Simulation summary

r2SCAN run on Ta at the Σ17 (410)[001] symmetric tilt grain boundary in fcc Cu, one solute atom per 0.79 nm² (remark: not checked against measurements) finished: solute segregation energy at the fracture surface, lowest-energy site of both surfaces, relative to a substitutional site in bulk Cu (negative means attraction to the surface) = -0.41 eV
r2SCAN+rVV10 run on Pd at the coincidence interface of Cu(111) with two sheets of graphene, one solute atom per 0.66 nm², matched at 12:13 surface cells, rotated by 16.1°, graphene strained by -1.5% and -1.5% (remark: not checked against measurements; an idealized interface, with no sites tried inside the graphene) finished: E_seg^FS, solute from a bulk substitutional site in Cu to the Cu fracture surface (negative = binding) = -0.17 eV
r2SCAN run on Ni at the coincidence interface of Cu(111) with N-terminated wurtzite AlN(000-1), one solute atom per 0.72 nm², matched at 13:9 surface cells, rotated by 13.9°, AlN strained by -2.2% and -2.2% (remark: not checked against measurements; an idealized interface, with no sites tried inside the AlN; the cell's two interfaces act on each other across the thin layer; the conductor would break within itself first; the fracture surfaces are metastable; includes a transfer of charge that parted faces wouldn't have) finished: E_seg,FS (solute, bulk Cu substitutional site to AlN fracture surface, negative if bound) = -1.40 eV
r2SCAN run on Sn at the coincidence interface of Cu(111) with W(110), one solute atom per 1.11 nm², matched at 10:8 surface cells, rotated by 5.3°, W strained by -0.3% and -2.3% (remark: not checked against measurements; an idealized interface, with no sites tried inside the W; the conductor would break within itself first) finished: FS segregation energy on the W side of the fracture (reference: substitutional solute in bulk Cu, negative = bound) = -1.63 eV